First-principles data

Calculations on rhombohedral ScAlIn2O6 in R3, No. 146 with GGA-PBEsol yield an elastic Debye temperature θD of 539.7 K. With GGA-PBE, we obtain for orthorhombic Be2Zn2Se3Te in Pmm2, No. 25 an elastic Debye temperature θD of 315.2 K. Calculations on orthorhombic Ga2AlNP2 in Imm2, No. 44 with PET-OMat-S (machine-learned potential) yield an elastic Debye temperature θD of 503.7 K. Calculations on orthorhombic Mg3ZnTeSe3 in Imma, No. 74 with PET-OMAD-S (machine-learned potential) yield an elastic Debye temperature θD of 315.6 K. Calculations on rhombohedral TiAlC2 in R-3m, No. 166 with GGA-PBE yield an elastic Debye temperature θD of 739.4 K. Calculations on monoclinic InAlO3 in Cm, No. 8 with SevenNet-0 (machine-learned potential) yield an elastic Debye temperature θD of 379.5 K. Calculations on orthorhombic Ga3PAsSb in Imm2, No. 44 with PET-OMat-S+D3(BJ) (machine-learned potential) yield an elastic Debye temperature θD of 306.4 K. Calculations on tetragonal YAlIn2 in P4/mmm, No. 123 with PET-MAD-S 1.6 (machine-learned potential) yield an elastic Debye temperature θD of 286.5 K. With PET-OMat-S (machine-learned potential), we obtain for tetragonal IrPd in P4/mmm, No. 123 an elastic Debye temperature θD of 357.7 K. With MACE-MPA-0 (machine-learned potential), we obtain for GaAlPSb in P2221 an elastic Debye temperature θD of 321.5 K. With PET-OMat-S (machine-learned potential), we obtain for orthorhombic Cd3CoSe4 in Amm2, No. 38 an elastic Debye temperature θD of 199.9 K. Calculations on monoclinic Ni3Cu2Ag3Sn4 in P2/m, No. 10 with MACE-MPA-0 (machine-learned potential) yield an elastic Debye temperature θD of 183.0 K. With GGA-PBE, we obtain for orthorhombic KRbSr2Cl6 in Cmmm, No. 65 an elastic Debye temperature θD of 196.2 K. Calculations on cubic Zr3TaC4 in Pm-3m, No. 221 with GGA-PBEsol yield an elastic Debye temperature θD of 674.9 K. Calculations on rhombohedral YGa3O6 in R3, No. 146 with GGA-PBE yield an elastic Debye temperature θD of 487.8 K. Calculations on monoclinic LiAgCO3 in P21, No. 4 with SevenNet-0 (machine-learned potential) yield an elastic Debye temperature θD of 268.1 K.